First-principles data

With HSE06, we obtain for the (110) surface of Ta2VW3 (P4/mmm) (6.7 Å film) (remark: doubtful: it includes the strain energy of another functional's geometry) a surface energy of 3.29 J/m².
Calculations on the (010) Ag2SiSeTe2 surface (Cmc21) (slab thickness = 11.1 Å) with MACE-MPA-0 (machine-learned potential) yield a surface energy of 0.16 J/m².